Calculated properties

Task: estimate the ωB97M-V/SMD//B3LYP-D4 with 12 explicit outer waters result for the reaction [Ce(HO₂)₂(H₂O)₅]⁺ + HO₂⁻ ⇌ [Ce(HO₂)₃(H₂O)₃] + 2 H₂O in aqueous solution (ligand, in any protonation state: peroxide) (remark: this method missed its lab check; the method's mean absolute error on like measurements is 1.8 log units).
Answer: binding constant expressed as log10 K at 25 °C 3.9 and standard Gibbs free energy of reaction at 25 °C -22.5 kJ mol⁻¹

Task: estimate the optB88-vdW//rev-vdW-DF2 result for NH2NH adsorbed on Mo(110) precovered with 8.0 O per nm² (1.12 nm² cell) (remark: the same calculation in rev-vdW-DF2 missed its lab check on clean surfaces).
Answer: formation energy referenced to gas-phase NH₃ and H₂ -0.14 eV and ΔE_ads relative to the clean surface (positive = weaker adsorption) 0.26 eV

Task: estimate the HSE06 + transition-state theory with a kT/h prefactor result for a Si dangling bond (backed by three Si) near the interface of HfO2 on Si(001) (0.7 Å into the Si from interface 2, the lower (001) face of Si against HfO2, total charge 0, reaction: Si-H → bare Si + H in a nearby bond) (remark: one path at one site in one model; this method missed its lab check).
Answer: log10 of the ZPE-corrected forward rate constant in s⁻¹ at 125 °C -10.5 and log10 of the ZPE-corrected forward rate constant in s⁻¹ at 400 °C -0.7

Q: What does r2SCAN on HSE06 geometries give for an As-for-Al substitution (As_Al) in corundum (alumina) (charge +1, spin 1/2, about C3 symmetry, nucleus: O with 3 Al at 1.87 to 1.99 Å and 1 As at 1.93 Å, 1.93 Å from the atom with the most spin, mean of 3 alike) (remark: this charge is never the stable one)?
A: The e²qQ/h for ¹⁷O is -4.30 MHz and the Voronoi spin population of the atom is 0.137 electrons.

Task: estimate the PBE0-D3(BJ) result for the gas-phase reaction ZnEt → Zn + Et.
Answer: length of the Zn-C bond to the dissociating ligand before dissociation 2.043 Å, total Wiberg-Mayer bond order to the leaving ligand 0.61, relaxed force constant of the bond that breaks 106 N/m, sum of Bader atomic charges over the leaving ligand in the reactant -0.28 e and vertical electronic dissociation energy (unrelaxed fragments) 81 kJ mol⁻¹

Q: What does PBEsol on HSE06 geometries give for a substitutional Cl dopant (Cl_C) in cubic diamond (carbon) (charge -1, spin 1, about C2v symmetry, nucleus: C with 4 C at 1.53 to 1.54 Å, 3.72 Å from the atom with the most spin, mean of 4 alike)?
A: The carbon-13 contact hyperfine coupling is 8.73 MHz, the dipolar part of the ¹³C hyperfine interaction, (A∥ − A_iso)/2 is 0.56 MHz and the Voronoi spin population of the atom is 0.011 electrons.

Task: estimate the HSE06 hybrid DFT result for a Mg–vacancy defect pair (Mg_Si–V_O) in low quartz (silica) (charge -1, spin 1/2, about C1 symmetry, nucleus: O with 2 Si at 1.61 Å, 1.61 Å from the atom with the most spin).
Answer: oxygen-17 hyperfine interaction tensor eigenvalue closest to zero -71.4 MHz, intermediate-magnitude principal value of the ¹⁷O hyperfine tensor -72.2 MHz, ¹⁷O A-tensor eigenvalue of largest magnitude -96.0 MHz and core-polarisation term of the isotropic ¹⁷O HFCC 4.83 MHz

Task: estimate the binary-encounter-Bethe (BEB) theory on Hartree-Fock orbitals with an ωB97M-V threshold result for gaseous AsH2 (name: arsenic dihydride) (remark: not checked against measurements).
Answer: electron-impact total ionization cross section (TICS) at 70 eV 4.97 Å², electron-impact total ionization cross section (TICS) at 100 eV 4.53 Å², electron-impact total ionization cross section (TICS) at 200 eV 3.27 Å², electron-impact total ionization cross section (TICS) at 500 eV 1.78 Å² and electron-impact total ionization cross section (TICS) at 1000 eV 1.05 Å²